compound, system, functional, result
"(Zn, Ge)-codoped AlN in the rocksalt structure (4.17% and 4.17% of cation sites, respectively)", "stress-free, one quasi-random Al44Zn2Ge2N48 cell", r2SCAN+rVV10, effective coordination number of Al 6.0; average bond length of Al 2.021 Å; effective coordination number of Ge 6.0; average bond length of Ge 2.007 Å; effective coordination number of Zn 6.0; average bond length of Zn 2.121 Å
tetragonal (P42/nmc) ZrO2 with Al on 6.25% of the cation sites and H on 3.12% of the anion sites, "stress-free, one quasi-random Zr30Al2O62H2 cell", r2SCAN+rVV10, effective coordination number of Al 4.0; average bond length of Al 1.818 Å; effective coordination number of Zr 6.5; average bond length of Zr 2.140 Å; effective coordination number of O 3.1; average bond length of O 2.113 Å
"orthorhombic antipolar HfO₂ (space group No. 61, Pbca) containing aluminum on 9.38% and phosphorus on 9.38% of its cation sites", "stress-free, one quasi-random Hf26Al3P3O64 cell", r2SCAN+rVV10, effective coordination number of Al 4.7; average bond length of Al 1.889 Å; effective coordination number of Hf 6.4; average bond length of Hf 2.117 Å; effective coordination number of P 3.9; average bond length of P 1.564 Å
cubic zinc-blende Al₀.₆₇Sc₀.₃₃N with 8.33% of the cations substituted by Zn and 8.33% by Hf, "stress-free, one quasi-random Al24Sc16Hf4Zn4N48 cell", r2SCAN+rVV10, effective coordination number of Al 4.0; average bond length of Al 1.915 Å; effective coordination number of Sc 3.9; average bond length of Sc 2.075 Å; effective coordination number of Zn 3.9; average bond length of Zn 2.057 Å
antipolar Pbca-Hf₀.₅Zr₀.₅O₂ with 12.5% of the host cations replaced by aluminum and 3.12% of the oxygen sites left vacant to compensate, "clamped to the polar phase's (111) plane at -2% biaxial strain, in its own lowest orientation, one quasi-random Hf14Zr14Al4O62 cell", r2SCAN+rVV10, effective coordination number of Al 5.2; average bond length of Al 1.914 Å; effective coordination number of Hf 6.4; average bond length of Hf 2.105 Å; effective coordination number of Zr 6.7; average bond length of Zr 2.131 Å
"Ga-Y co-doped h-BN-like AlN (12.5% Ga, 12.5% Y of cation sites), constrained to be planar", "stress-free, one quasi-random Al36Ga6Y6N48 cell", r2SCAN+rVV10, effective coordination number of Al 4.4; average bond length of Al 1.955 Å; effective coordination number of Y 4.8; average bond length of Y 2.211 Å; effective coordination number of Ga 4.5; average bond length of Ga 2.020 Å
cubic zinc-blende AlN with 12.5% of the cations substituted by Mg and 12.5% by Ge, "stress-free, one quasi-random Al36Mg6Ge6N48 cell", r2SCAN+rVV10, effective coordination number of Al 3.9; average bond length of Al 1.891 Å; effective coordination number of Ge 3.9; average bond length of Ge 1.874 Å; effective coordination number of Mg 4.0; average bond length of Mg 2.035 Å